Computed values

A sheet of GeBiSbTe4 [R3m] (2 layers) was studied in r2SCAN+rVV10 (remark: doubtful), where its ionisation energy equals 4.81 eV.
Within BLYP, a film, in (100) orientation, of gallium aluminum oxide (GaAlO3) (film thickness ~12 Å, plane indexed on the ordered lattice, Sc replacing the outermost Al atoms) is found to have a calculated smallest direct gap of 3.368 eV.
a clinopyroxene magnesium metagermanate(001) slab [C2/c, No. 15] (film thickness 10.2 Å) was studied in GGA-PBEsol, where its ionisation energy equals 6.35 eV.
The (11-20) face of magnesium zinc oxide (MgZnO2) [P3m1, No. 156] (film thickness 6.6 Å) was studied in PBE+D3(BJ), where its ionisation energy equals 5.83 eV.
Within r2SCAN+D3(BJ), a neutral antimony-on-tellurium antisite defect (Sb_Te) (site 2 of 5) in BiSb3SeTe5 [Cm, No. 8] (30 atoms per supercell) is found to have a calculated E_LUMO − E_HOMO of 0.000 eV.
Within r²SCAN, a K4HfCS6(010) slab [Imm2, No. 44] (film thickness 17.0 Å) is found to have an ionisation energy of 4.77 eV.
a Hg2SSe(11-20) slab [P3m1, No. 156] (film thickness 6.5 Å) was studied in GGA-PBE, where its ⟨d_NN⟩ equals 2.557 Å, its geometric slab thickness excluding atomic radii equals 4.737 Å and its shortest interatomic distance equals 2.484 Å.
A (110) film of LiI (about 11 Å thick, with H for the outermost I) was studied in GGA-PBE, where its thickness excluding van der Waals radii equals 7.494 Å and its nearest-neighbour distance from a substitution site to the rest of the slab equals 2.295 Å.